SrMg$_{2}$As$_{2}$ (P$\bar{3}$m1) was studied in a calculation of masses (PBEsol's bands fitted to HSE06's, without spin-orbit coupling), where its assured conduction-band density of states effective mass at the HSE06 level equals 1.33 m₀ and its limited electron m*$_{DOS}$ (HSE06) equals 1.33 m₀.
zirconium dichloride (ZrCl$_{2}$) (P$\bar{6}$m2) was studied in a calculation of masses (PBEsol's bands fitted to HSE06's, with spin-orbit coupling), where its assured conduction-band density of states effective mass at the HSE06 level equals 1.89 m₀ and its limited electron m*$_{DOS}$ (HSE06) equals 1.89 m₀.
Within a calculation of masses (PBEsol's bands fitted to HSE06's, without spin-orbit coupling), LiSi$_{5}$S (P$\bar{3}$m1) is found to have an assured conduction-band density of states effective mass at the HSE06 level of 2.16 m₀.
Within a calculation of masses (PBEsol's bands fitted to HSE06's, without spin-orbit coupling), CdI2-type silicon disulfide (P$\bar{3}$m1) is found to have an assured conduction-band density of states effective mass at the HSE06 level of 2.39 m₀.